In4AlN2As3 (space group No. 160), (11-20) surface plane, 3.9 Å film by BLYP -> calculated electronic band gap 1.65 eV